Within DFT-PBEsol, PrTeCl (100) (P4/nmm) (6.6 Å thick layer) is found to have an average nearest-neighbor distance of 2.915 Å, a z_max − z_min of the slab's atomic positions of 7.032 Å and a minimum distance between any two atoms of 2.740 Å. Ta2MoCo9 (0001) (P-3m1) (18.6 Å thick layer) was studied in DFT-r2SCAN, where its average nearest-neighbor distance equals 2.482 Å, its z_max − z_min of the slab's atomic positions equals 16.47 Å and its minimum distance between any two atoms equals 2.401 Å.